Simulation summary

MACE-MPA-0 (machine-learned potential) predicts that the (001) surface of hafnium nickel carbide (Hf2NiC) [Cmcm, orthorhombic] (d_slab = 6.7 Å) has a surface energy γ of 2.16 J/m².